{"formula": "alpha-cristobalite SiO₂ (101) surface carrying 4.9 × 10¹⁴ single silanols/cm²", "case": "band of the C-C stretch of CH3 bonded to C (mixed with the C-C stretch of CH2 bonded to C and Si; one mode per cell) at the reacting site after the step O-H* + Si(nPr)(OMe)3 → O-Si(nPr)(OMe)2* + MeOH, supercell cross-section 1.6 nm²", "xc": "r2SCAN+rVV10", "remark": "not checked against measurements; the product may have lower forms", "IIR per cell (E ⊥ surface) [km/mol]": 0.8}
{"formula": "clean Si₀.₂₅Ge₀.₇₅(001)-2×1", "case": "band of the rock of AsH2 bonded to Si (one mode per cell) at the reacting site after the step AsH3(g) → AsH2* + H* (at the two atoms of one dimer (bare Si and bare Si)), supercell cross-section 2.5 nm²", "xc": "rev-vdW-DF2", "remark": "not checked against measurements; the product may have lower forms", "IIR per cell (E ⊥ surface) [km/mol]": 1.7}
{"formula": "Si(100)-(2×1):H with one H bonded to each Si of every dimer", "case": "band of the skeletal bend at N bonded to two C and Hf (mixed with the skeletal bend at Hf bonded to three N and Si; the 3rd highest in wavenumber of 3 such; 2 modes per cell) at the reacting site after the step Si-H* + Hf(NEt2)4 → Si-Hf(NEt2)3* + HNEt2, supercell cross-section 1.2 nm²", "xc": "rev-vdW-DF2", "remark": "not checked against measurements; the product may have lower forms", "IIR per cell (E ⊥ surface) [km/mol]": 2.4}
{"formula": "clean Si₀.₅Ge₀.₅(001)-2×1", "case": "band of the torsion of BH2 bonded to Si (one mode per cell) at the reacting site after the step BH3(g) → BH2* + H* (at the two atoms of one dimer (bare Si and bare Si)), supercell cross-section 2.5 nm²", "xc": "r2SCAN+rVV10", "remark": "not checked against measurements; the product may have lower forms", "IIR per cell (E ⊥ surface) [km/mol]": 0.0}
{"formula": "zinc-blende ZnS(110), with one H2S for each top Zn, a third of them split into SH and H", "case": "band of the wag of SH2 bonded to Zn (the lower in wavenumber of 2 such; 2 modes per cell) at the reacting site before the step S-H* + SiMe3(NMe2) → S-SiMe3* + HNMe2, 1.2 nm² cell", "xc": "rev-vdW-DF2", "remark": "not checked against measurements", "IIR per cell (E ⊥ surface) [km/mol]": 1.9}
{"formula": "clean InP(110)", "case": "band of the rock of CH3 bonded to Si (the highest in wavenumber of 4 such; one mode per cell) at the reacting site after the step SiMe3(NMe2) → SiMe3* + NMe2*, supercell cross-section 1.5 nm²", "xc": "PBEsol", "remark": "not checked against measurements; the product may have lower forms; rough, from few k-points", "infrared intensity per cell, sum of the two in-plane polarizations [km/mol]": 78}
{"formula": "amorphous HfO2 with 6.7 OH per nm²", "case": "band of the O-H stretch of weakly hydrogen-bonded OH bonded to two Hf (one mode per cell) at the reacting site after the step O-H* + O-HfCl3* → (O)2HfCl2* + HCl (earlier: HfCl4 binds at O-H and loses Cl as HCl), 1.2 nm² cell", "xc": "PBEsol", "remark": "not checked against measurements; one small patch, and a learned potential made the glass; the product may have lower forms", "IIR per cell (E ⊥ surface) [km/mol]": 98}
{"formula": "clean Ru(0001)", "case": "band of the rock of CH3 bonded to C (4 modes per cell) at the reacting site after the step ZnEt* → Zn* + Et* (earlier: ZnEt2 dissociates at its bond to Et), supercell cross-section 1.0 nm²", "xc": "r2SCAN+rVV10", "remark": "not checked against measurements; the product may have lower forms", "IIR per cell (E ⊥ surface) [km/mol]": 0.5}